Ag2 Hg1 Se2 Sn1 Te2 (C2, monoclinic) by PET-OMat-S (machine-learned potential) → shear modulus (Hill average) 12.44 GPa, Young's modulus (Hill average) 33.52 GPa, Poisson's ratio (Hill average) 0.347, longitudinal speed of sound in a polycrystal 2.936 km/s, transverse speed of sound in a polycrystal 1.420 km/s, elastic Debye temperature 149.8 K
Hg2SnGeP4 (I-4) by GGA-PBEsol → shear modulus (Hill average) 34.00 GPa, Young's modulus (Hill average) 87.83 GPa, elastic constant C11 100.8 GPa, elastic constant C12 54.56 GPa, elastic constant C13 56.01 GPa, elastic constant C33 97.78 GPa
Co2 Fe1 Pd2 (I4mm, tetragonal) by EAM (force field) → shear modulus (Hill average) 53.89 GPa, Young's modulus (Hill average) 147.1 GPa, elastic constant C11 259.4 GPa, elastic constant C12 126.8 GPa, elastic constant C13 168.6 GPa, elastic constant C33 191.6 GPa
Mn1 O6 S1 Sr1 (P312, trigonal) by SevenNet-l3i5 (machine-learned potential) → shear modulus (Hill average) 46.43 GPa, Young's modulus (Hill average) 120.6 GPa, elastic constant C11 211.9 GPa, elastic constant C12 89.41 GPa, elastic constant C13 51.68 GPa, elastic constant C33 131.1 GPa